Calculated properties

| Crystal | Space group | Theory | Lattice parameter along the a axis [Å] | c lattice constant [Å] | Mass density [g/cc] | Mean nearest-neighbour (NN) spacing [Å] | Shortest Ti–X distance (X in the first shell) [Å] | Maximum first-shell bond length around titanium [Å] |
|---|---|---|---|---|---|---|---|---|
| TiMoSe2Te2 | P-6m2 | PBE+D3(BJ) | 3.409 | 13.30 | 6.909 | 2.647 | 2.738 | 2.738 |